DFT results

Task: estimate the r2SCAN result for neutral V_N in TiSiN₂ (space group Pmma, #51).
Answer: change of the net moment by a vacancy 0.66 μB

Q: What does r2SCAN give for a neutral O vacancy in Pb10Ir6O27 (space group R3m)?
A: The change of the net moment by a vacancy is 0.00 μB.

Task: estimate the r2SCAN result for neutral V_Nb in CaY₆Nb₆O₁₈ (space group R3̄, #148).
Answer: change of the net moment by a vacancy 1 μB

Task: estimate the r2SCAN result for neutral V_O in Ag₄GaTa₃O₁₂ (space group R3̄, #148).
Answer: change of the net moment by a vacancy -2.04 μB

Q: What does r2SCAN give for a neutral Fe vacancy in V2FePd3 (space group P4/mmm)?
A: The change of the net moment by a vacancy is 4.82 μB.

Task: estimate the r2SCAN result for a neutral O vacancy in MnTi3O6 (space group R-3).
Answer: change of the net moment by a vacancy 0.43 μB

Task: estimate the r2SCAN result for neutral V_N in LiSi₆N₄ (space group Cc, #9).
Answer: change of the net moment by a vacancy 0.00 μB

Task: estimate the r2SCAN result for a neutral Cu vacancy in Na2BaCuGaSi3 (space group Pmn21).
Answer: change of the net moment by a vacancy 0.00 μB

Q: What does r2SCAN give for neutral V_Ti in Bi₂Ti₂O₇ (space group Cc, #9)?
A: The change of the net moment by a vacancy is 0.00 μB.

Q: What does r2SCAN give for neutral V_Zr in Zr₄MnBi₂ (space group I4/mcm, #140)?
A: The change of the net moment by a vacancy is 1.75 μB.

Task: estimate the r²SCAN+rVV10 result for a neutral Se vacancy in Sr3Sn2Se5 (space group C2/m).
Answer: change of the net moment by a vacancy 0.00 μB

Q: What does r²SCAN+rVV10 give for neutral V_Te in Sr₂Mg₂Sb₂Te (space group R3̄m, #166)?
A: The change of the net moment by a vacancy is 0.00 μB.

Task: estimate the r2SCAN result for neutral V_Si in C-type Lu₂Si₂O₇.
Answer: change of the net moment by a vacancy 0.00 μB

Q: What does r²SCAN+rVV10 give for neutral V_Te in AgZnGaTe₃ (space group Cm, #8)?
A: The change of the net moment by a vacancy is 0.00 μB.

Q: What does r2SCAN give for neutral V_N in MoSi₂N₄ (space group P6₃/mmc, #194)?
A: The change of the net moment by a vacancy is 1 μB.

Task: estimate the r²SCAN+rVV10 result for neutral V_Se in Ra₃SnSi₃Se (space group Cm, #8).
Answer: change of the net moment by a vacancy 0.00 μB

Task: estimate the r2SCAN result for neutral V_N in AlB₁₂C₆N₁₀ (space group Amm2, #38).
Answer: change of the net moment by a vacancy 0.99 μB

Task: estimate the r2SCAN result for neutral V_O in Sc₂BAs₃O₁₂ (space group P6₃/m, #176).
Answer: change of the net moment by a vacancy 0.00 μB

Q: What does r2SCAN give for a neutral La vacancy in NaCaLa3Pt5As5 (space group Cc)?
A: The change of the net moment by a vacancy is 0.00 μB.

Q: What does r²SCAN+rVV10 give for neutral V_Cd in Cd₂ZnTe₂Se (space group Cmc2₁, #36)?
A: The change of the net moment by a vacancy is 0.00 μB.

Q: What does r2SCAN give for a neutral N vacancy in NaB3N (space group P-3m1)?
A: The change of the net moment by a vacancy is 0.00 μB.

Q: What does r2SCAN give for neutral V_N in La₃Si₆N₁₁ (space group P4bm, #100)?
A: The change of the net moment by a vacancy is 1 μB.

Q: What does r²SCAN+rVV10 give for neutral V_Se in Ba₂SrGe₂Si₂Se (space group Ima2, #46)?
A: The change of the net moment by a vacancy is 0.00 μB.

Task: estimate the r2SCAN result for neutral V_Cu in YCu₃Au₂ (space group R3m, #160).
Answer: change of the net moment by a vacancy 0.00 μB

Task: estimate the r²SCAN+U result for neutral V_O in Mg₂Ni₂Ta₂O₉ (space group P3c1, #158).
Answer: change of the net moment by a vacancy 0.00 μB

Q: What does r2SCAN give for neutral V_Ni in CoNiSi (space group P6₃/mmc, #194)?
A: The change of the net moment by a vacancy is 0.08 μB.

Q: What does r2SCAN give for a neutral N vacancy in Zr2Re7N14 (space group Cmcm)?
A: The change of the net moment by a vacancy is 0.92 μB.

Task: estimate the r²SCAN+rVV10 result for neutral V_I in Cs₈PdI₆ (space group I4/mmm, #139).
Answer: change of the net moment by a vacancy 1 μB

Q: What does r2SCAN give for neutral V_O in La₈Sc₇HfO₂₄ (space group P1̄, #2)?
A: The change of the net moment by a vacancy is 1.97 μB.

Q: What does r2SCAN give for neutral V_N in Be₉C₃N₂ (space group Pnnm, #58)?
A: The change of the net moment by a vacancy is 0.00 μB.

Q: What does r2SCAN give for neutral V_Ba in BaPtAs₂ (space group Cmcm, #63)?
A: The change of the net moment by a vacancy is 0.00 μB.

Task: estimate the r²SCAN+U result for neutral V_O in NaCaScWO₆ (space group P2₁, #4).
Answer: change of the net moment by a vacancy 2 μB